Simulation summary

orthorhombic LaTaO4
functional: DFT-r2SCAN
calculated electronic band gap: 3.88 eV

FeCo (space group P4/nmm)
functional: DFT-r2SCAN
mass per unit volume: 8.35 g/cm³
E_compound − E_competing phases: 30 meV per atom
cohesive energy E_c: 4.88 eV/atom
electronic density of states at the Fermi level N(E_F): 0.35 per eV per atom
observed: FeCo (phase not stated): density = 8031 kg/m³

BaHg2F6 (space group P-6)
functional: DFT-r2SCAN
formation enthalpy: -2.43 eV/atom

YAu (space group Cmcm)
functional: DFT-r2SCAN
calculated electronic band gap: 0.00 eV

Sr2Mn9Sn8 (space group Cm)
functional: DFT-r2SCAN
formation enthalpy: -0.16 eV/atom

CmBr3 (space group Cmcm)
functional: r2SCAN+rVV10
largest atom-resolved magnetic moment: 6.77 μ_B
spontaneous magnetization: 0.00 T
energetic preference for ferromagnetism over the lowest-lying alternative ordering: -2 meV per magnetic atom

AsI3 (space group P63)
functional: r2SCAN+D4
magnetic moment per atom: 0.00 μ_B/atom

(CNCl)(CCl4) (space group P21/m)
functional: r2SCAN+D4
magnetic moment per atom: 0.00 μ_B/atom